Simulation summary

the NO overlayer on ZrSi2(021) (Si termination, c < a < b) (0.92 nm² cell) was studied in rev-vdW-DF2 (remark: not checked against measurements; the surface itself rearranges; at best metastable in rev-vdW-DF2), where its mean adsorption energy per adsorbate (negative if bound) (2.2 per nm²) equals -2.83 eV, its mean adsorption energy per adsorbate (negative if bound) (7.6 per nm²) equals -2.54 eV and its mean adsorption energy per adsorbate (negative if bound) (10.9 per nm²) equals -2.32 eV.

Within harmonic transition-state theory on rev-vdW-DF2, the reaction of Co(tmeda)Cl2* with Al(CH3)3* to form Co(tmeda)Cl* and Al(CH3)3Cl* on Al/Co-terminated CoAl(110) (tmeda: tetramethylethylenediamine) (remark: this method missed its lab check on barriers; the program warned about an electronic state; only an estimate, as no saddle converged; further bonds break past the saddle) is found to have a log10 of the forward rate constant in s⁻¹ (200 °C, per site at unit coverages) of -5.0, a log10 of the forward rate constant in s⁻¹ (300 °C, per site at unit coverages) of -2.0, a log10 of the forward rate constant in s⁻¹ (400 °C, per site at unit coverages) of 0.1 and a log10 of the backward rate constant in s⁻¹ (300 °C, per site at unit coverages) of -5.7.

Within DFT-PBEsol, the step along [010] on the (100) surface of TiN [Fm-3m] (unreconstructed, one layer high, from the vicinal (301) surface with terraces 6.3 Å wide, mean over the N atoms with 5 neighbours within 2.53 Å) is found to have an outward displacement from the bulk site (normal to the vicinal surface) of 0.03 Å and a mean change in its bond lengths from the bulk of -1.3 %.

the reaction CH3CHC* → CH2CHC* + H* on Mo(110) was studied in rev-vdW-DF2 (remark: not checked against measurements), where its reaction energy (each species adsorbed separately) equals -0.57 eV.

An O atom (bonded to 1 In, 2 Ga and 1 Zn; 3.81 Å from the defect) at interstitial H (charge +1; as a hydroxyl; nearest metals Ga at 2.5 Å, Ga at 2.5 Å, In at 2.6 Å, Ga at 2.7 Å and In at 3.1 Å) in amorphous phase of In-Ga-Zn-O with 2:2:1 cation stoichiometry was studied in LAK on r²SCAN geometries (remark: such values missed their lab check; a learned potential made the glass), where its quadrupole coupling C_Q of ¹⁷O equals 3.38 MHz.

an isolated Zn⁰–Br⁰ atom pair (lowest electronic state found, spin-unrestricted) was studied in scalar-relativistic Hartree-Fock (remark: unlike r2SCAN's), where its net number of unpaired spins (0.25 Å apart) equals 3.

Within harmonic transition-state theory on RPBE//rev-vdW-DF2, the surface step TaCl5* + AlCl3* → AlCl4* + TaCl4* on the aluminum-terminated (110) face of Al3Ta (remark: the program warned about an electronic state; close to its periodic image, so may depend on the cell's size; the barrier may be too low, as DFT didn't follow the whole path) is found to have a log10 of the backward rate constant in s⁻¹ (300 °C, per site at unit coverages) of -1.4.

Within DD-RSH-CAM, lithium-site silicon in ferroelectric lithium metatantalate [R3c] is found to have a distance from the Si atom to its nearest neighbour, O (charge +3) of 1.78 Å, a displacement of the Si atom from the lattice site (charge +3) of 0.30 Å, a distance from the Si atom to its nearest neighbour, O (charge +2) of 1.78 Å, a displacement of the Si atom from the lattice site (charge +2) of 0.31 Å, a distance from the Si atom to its nearest neighbour, O (charge +1) of 1.75 Å and a displacement of the Si atom from the lattice site (charge +1) of 0.40 Å.

A Zn atom (neighbours O at 1.91, 1.93, 1.99 and 2.00 Å; nearest metal Zn at 2.74 Å; 4.83 Å from the defect) at an O vacancy (charge +1; the missing O was bonded to 2 Ga and 1 Zn; nearest metals Ga at 1.6 Å, Ga at 1.9 Å, Zn at 2.1 Å, Zn at 3.8 Å and Ga at 3.8 Å) in amorphous In-Ga-Zn oxide (In:Ga:Zn = 1:3:2) was studied in DFT-r2SCAN (remark: a learned potential made the glass; this form is never the stable one in HSE06), where its net s spin on the atom (in its PAW sphere) equals 0.003 electrons, its net p spin on the atom (in its PAW sphere) equals 0.002 electrons and its net d spin on the atom (in its PAW sphere) equals 0.001 electrons.

The reaction Hf(acac)3* + F* + Hacac(g) → Hf(acac)4* + HF(g) at a top Hf atom (originally bonded to 5 F and 1 O) on a-HfO2 surface, F surface density 6.7 nm⁻² (1.19 nm² cell) was studied in RPBE//r²SCAN+rVV10 (remark: not checked against measurements; a state may be metastable; crowded by its periodic images; one patch of a glass that a learned potential made; the surface is metastable, as it has a lower form), where its reaction energy of the ligand's uptake equals 1.64 eV.

A Zn atom (neighbours O at 1.92, 1.92 and 2.05 Å; H at 1.63 Å; nearest metal Zn at 2.60 Å; 1.63 Å from the defect) at an O vacancy holding one H (charge -1; as H on metal; the missing O was bonded to 4 Zn; nearest metals Zn at 1.6 Å, Zn at 1.8 Å, Zn at 1.9 Å, Zn at 2.1 Å and Zn at 2.9 Å) in amorphous Ga-Zn-O with Ga:Zn = 1:2 was studied in LAK ΔSCF on r²SCAN geometries (remark: not checked against measurements; a learned potential made the glass; it may ionize in a larger cell; metals trap two of the electrons, and in HSE06 such forms are almost never as stable as charge +1; without the cell's charged background, about 0.2 eV higher per unit of positive charge), where its core-level Zn 2p binding-energy shift (relative to its element's mean in the defect-free film) equals -0.17 eV.

Within B2GP-PLYP-D3(BJ)//ωB97X-D3(BJ), GeCl2(OH) → GeCl2 + OH (gas phase) (remark: not checked against measurements) is found to have a bond dissociation energy at 0 K of 2.21 eV.

anatase TiO2 with 4 In for Ti and 4 Sb for Ti in 8 formula units (lowest arrangement found, stress-free, space group I-4m2, the ideal anatase cell's axes a ≤ b) was studied in r²SCAN+rVV10 (remark: not checked against measurements), where its lattice constant a equals 3.950 Å, its lattice constant b equals 3.950 Å, its lattice constant c equals 10.549 Å and its volume per formula unit equals 41.15 Å³.

Trimethylaluminium adsorbed on amorphous Al2O3 surface with an OH density of 7.2 nm⁻² (1.11 nm² cell) was studied in rev-vdW-DF2//r²SCAN+rVV10 (remark: not checked against measurements; includes a surface proton's move; one patch of a glass that a learned potential made; the slab has a lower form), where its molecular adsorption energy (negative if bound) equals -1.61 eV.

Within r²SCAN+rVV10 on rescaled rev-vdW-DF2 geometries, one zinc atom incorporated on the aluminum sublattice of RhAl at 4.3 Å below the Al/Rh-terminated (110) face (remark: the same calculation in rev-vdW-DF2 missed its lab check on pure metals) is found to have a substitution energy (Zn taken from solid Zn, Al returned to solid Al) of 1.13 eV.

Nickel-site platinum in nickel monosilicide [Pnma] (MnP type structure, 96-site supercell) was studied in DFT-r2SCAN (remark: so small an offset may be numerical), where its displacement of Pt off the lattice site equals 0.03 Å.

Within r²SCAN+rVV10, P42/nmc ZrO2 containing 3.12 cation% Y, 3.12 cation% Sc and compensating vacancies on 1.56% of O sites (stress-free, one quasi-random Zr30YScO63 cell) is found to have an effective coordination number of Y of 7.7, a mean bond length of Y of 2.317 Å, an effective coordination number of Zr of 6.7, a mean bond length of Zr of 2.157 Å, an effective coordination number of Sc of 6.0 and a mean bond length of Sc of 2.140 Å.

Within PBE0-D3(BJ)//ωB97X-D3(BJ), TiF3(NH3) → TiF3 + NH3 (gas phase) (remark: not checked against measurements) is found to have a bond dissociation energy at 0 K of 0.99 eV.

Within rev-vdW-DF2, Ru(tmm)(CO) adsorbed on Ru(0001) (tmm: trimethylenemethane) is found to have a shortest bond from adsorbate Ru to surface Ru of 2.38 Å, a shortest bond from adsorbate C to surface Ru of 2.00 Å, a C-H bond length within the adsorbate of 1.14 Å, a C-C bond length within the adsorbate of 1.46 Å, a longest Ru-C bond length within the adsorbate of 2.11 Å and a C-O bond length within the adsorbate of 1.19 Å.

Within PBEsol + Landauer transport, H at the symmetric Σ9 (221)[1-10] tilt GB in Rh (fcc) (interstitial, 1.15 solute atoms per nm²) (remark: the same calculation in r2SCAN missed its lab check on pure metals' clean boundaries; may not be converged) is found to have a specific resistance added to the clean boundary's of 0.001 fΩ m², a specific resistance of 0.409 fΩ m², a mean electron reflection probability of 47.9 % and a Landauer conductance per area of 1.170 ×10¹⁵ S/m².

Tetrakis(dimethylamido)hafnium adsorbed on a full inhibitor layer of bis(dimethylamino)dimethylsilane (bound by SiMe2(NMe2)2 + 2 H* → SiC4H13N* + C2H7N; 2.0 per nm²), less one molecule per cell, on OH-terminated a-WO3 (4.1 OH/nm²) as a model for tungsten native oxide (1.46 nm² cell) was studied in transition-state theory on rev-vdW-DF2//r²SCAN+rVV10 (remark: not checked against measurements; one patch of a glass that a learned potential made; with estimated vibrations), where its Arrhenius activation energy of molecular desorption (250 °C) equals 0.71 eV, its log10 of the rate constant of molecular desorption in s⁻¹ (150 °C) equals 10.6 and its log10 of the rate constant of molecular desorption in s⁻¹ (250 °C) equals 12.2.

Within ωB97X-D3(BJ), the gas-phase reaction Si(CH3)3(N(CH3)2) + Si(NH2)(OSiH3)3 → Si(CH3)3(NH2) + Si(OSiH3)3(N(CH3)2) (second reactant: a molecular model of an amino group on oxide; surface modeled: silicon oxynitride) is found to have an activation entropy at 298 K and 1 bar (from separated reactants, singlet path) of -279.4 J/(mol K) and a zero-point contribution to the activation enthalpy (from separated reactants, singlet path) of 19.1 kJ/mol.

perovskite CaHfO3 ((110) film at +2% biaxial strain, space group Pnma) was studied in r²SCAN+rVV10 (remark: not checked against measurements), where its effective coordination number of Hf equals 6, its largest displacement of Hf from its ideal site equals 0.00 Å and its largest displacement of O from its ideal site equals 0.61 Å.

Within DFT-r2SCAN, an isolated 0.7 nm thick (110) slab of titanium monoaluminide [P4/mmm] (indices of the four-atom cell, 5 atomic layers, both faces Al-terminated, 300 K, current along [1-10], by projection on atomic spheres) (remark: magnetic here, unlike the bulk, perhaps spuriously; functionals differ widely on its moments) is found to have a share of the ballistic conductance (layer 1 from the top, Al) of 5.1 %, a share of the ballistic conductance (layer 2 from the top, Ti) of 43.1 % and a share of the ballistic conductance (layer 3 from the top, Al) of 3.6 %.